Calculated properties

Y2In2Al3GaO12 (space group R3) by SevenNet-l3i5+D3(BJ) (machine-learned potential) => volume per atom 11.2 A^3/atom